Simulation summary

When RbMg4P2Sb (P4/mmm, No. 123) is calculated with PBEsol, the electron effective mass is 0.36 m_e.

We ran OFR2 on HfSi3C4 (R3m, No. 160) and found that its electron effective mass is 0.75 m_e.

We ran PBEsol+D4 on CsHF (C2/m, No. 12) (remark: doubtful) and found that its electron effective mass is 0.77 m_e.

We ran HSE06 on the indium rhodium fluoride InRhF6 (R-3, No. 148) and found that its electron effective mass is 1.31 m_e.

When GeC2N2S2 (P-1) is calculated with LDA, the electron effective mass is 0.91 m_e.

We ran r²SCAN on the potassium vanadium oxide K3VO4 (Imm2, No. 44) and found that its electron effective mass is 0.70 m_e.

When the barium samarium zirconium oxide Ba2SmZrO6 (C2/m, No. 12) is calculated with PBEsol (remark: doubtful: the gap is so narrow that the bands may be inverted), the electron effective mass is 1.84 m_e.

When MgCdZn2S3Se (Cm, No. 8) is calculated with PBEsol, the electron effective mass is 0.16 m_e.

We ran HSE06 on Cs3KAu2P2 (Pm) (remark: doubtful) and found that its electron effective mass is 0.39 m_e.

We ran PBEsol on ScGaF6 (R-3) and found that its electron effective mass is 1.21 m_e.

We ran PBEsol on the indium aluminum phosphide In2Al3P5 (I-4m2, No. 119) (remark: doubtful) and found that its electron effective mass is 0.33 m_e.

When the mercury gallium selenide HgGa2Se2 (R-3m, No. 166) is calculated with mBEEF, the electron effective mass is 0.19 m_e.

When Na2SnF6 (P-31m) is calculated with r²SCAN, the electron effective mass is 0.66 m_e.

When Na2La2SeS3 (Cm, No. 8) is calculated with PBEsol (remark: doubtful), the electron effective mass is 0.63 m_e.

We ran r²SCAN on the scandium sodium telluride ScNaTe2 (P-421m, No. 113) and found that its electron effective mass is 0.69 m_e.

When the cesium strontium cadmium chloride Cs2SrCdCl6 (Fm-3m, No. 225) is calculated with LDA, the electron effective mass is 0.37 m_e.

When AgAlSiTe4 (I-4, No. 82) is calculated with SG4, the electron effective mass is 0.39 m_e.

We ran PBEsol on MgSiF6 (Fm-3m) and found that its electron effective mass is 0.57 m_e.

When K2PdO3 (C2/m) is calculated with r2SCAN+D3(BJ)-ATM, the electron effective mass is 2.36 m_e.

When Rb3Al2GaBi3H3 (R3, No. 146) is calculated with TASK, the electron effective mass is 0.08 m_e.

We ran MS1 on Pb2Sn2SeTe3 (R-3m) (remark: doubtful: the gap is so narrow that the bands may be inverted) and found that its electron effective mass is 0.11 m_e.

When CsRb2AgF4 (Imm2) is calculated with r²SCAN, the electron effective mass is 0.67 m_e.

We ran LDA on AlGa3Se4 (C2) and found that its electron effective mass is 0.19 m_e.

When the rubidium barium mercury antimonide RbBaHgSb (F-43m, No. 216) is calculated with vdW-DF3-opt2, the electron effective mass is 0.19 m_e.

When ScBr2I (C2/m, No. 12) is calculated with r2SCAN+D3(BJ), the electron effective mass is 1.27 m_e.

We ran mBEEF on MgCd5S4Te2 (Cm, No. 8) and found that its electron effective mass is 0.17 m_e.

We ran r²SCAN on the lanthanum platinum antimonide LaPtSb (F-43m, No. 216) and found that its electron effective mass is 0.03 m_e.

We ran AK13 on the barium strontium telluride BaSrTe2 (R3m, No. 160) and found that its electron effective mass is 0.60 m_e.

We ran rMGGAC on LaBiFeAlO6 (R3, No. 146) (remark: not the ground state; doubtful) and found that its electron effective mass is 1.57 m_e.

We ran LDA on GaB4AsP3Sb (P1, No. 1) (remark: doubtful) and found that its electron effective mass is 0.31 m_e.

When Li3H3ICl2Br3 (Cm, No. 8) is calculated with rSCAN, the electron effective mass is 0.48 m_e.

We ran r2SCAN+rVV10 on PdGeS2Se (C2/m, No. 12) and found that its electron effective mass is 0.40 m_e.